Computed values

When the etch step (*O)3SiF + HF(g) + H2O(g) → (*O)2SiF2 + *OH + H2O(g) (HF breaking the Si-O back bond, with H2O as the proton's relay) on α-cristobalite SiO2(101) surface with a coverage of 4.9 F/nm² (1.63 nm² cell) is calculated with HSE06-D3(BJ)//r2SCAN+rVV10 with a ωB97M-V cluster correction (remark: not checked against measurements), the co-adsorption energy of the two reactant molecules (negative if bound) is -0.79 eV, the energy of the separated products relative to the separated reactants is 0.15 eV and the energy change on forming the adsorbed products from the separated reactants is -0.43 eV.
When the etch step (*Si)2(*SiH)SnF + HF(g) + H2O(g) → (*Si)(*SiH)SnF2 + *SiH + H2O(g) (HF breaking the Sn-Si back bond, with H2O as the proton's relay; Sn in place of the reacting Si atom) on Si(100)-(2×1), with one H on each dimer atom (1.18 nm² cell) is calculated with HSE06-D3(BJ)//r2SCAN+rVV10 (remark: not checked against measurements), the co-adsorption energy of both molecules before reaction (negative if bound) is -1.03 eV, the net reaction energy including product desorption, relative to the separated reactants is 0.15 eV, the energy of the adsorbed product state with respect to the separated reactants is -0.33 eV and the energy of the desorbed gaseous product relative to its adsorbed state is 0.48 eV.